crystal	space group	functional	remark	energy of mixing from LiGe2As3 and LiSi2As3 in the Imm2 structure [meV/atom]
Li2SiGe3As6	P1	DFT (LDA)	doubtful: it includes the strain energy of another functional's geometry	-0.116